L10 PdHg, shear strain of +4.5% between the [100] and [001] directions by r²SCAN (remark: without LO-TO splitting) → highest-frequency Γ mode without LO–TO splitting 163 cm^-1